Simulation summary

According to PBE, In$_{2}$Al$_{2}$PAs$_{2}$Sb (Pmm2, No. 25) has a polycrystalline P-wave velocity of 4.638 km s⁻¹, a transverse elastic wave velocity in the polycrystal of 2.613 km s⁻¹ and an elastic-constant Debye temperature T$_{D}$ of 288.1 K.
At the PBE level, rock-salt NaF (Fm-3m, No. 225) shows a polycrystalline P-wave velocity of 5.610 km s⁻¹, a transverse elastic wave velocity in the polycrystal of 3.302 km s⁻¹ and an elastic-constant Debye temperature T$_{D}$ of 464.1 K. When it is measured, the longitudinal speed of sound is 5.67 km/s (298 K), the transverse speed of sound is 3.34 km/s (rock salt, polycrystal) and the Debye temperature is 492 K (NaCl structure, 298 K, from elastic constants).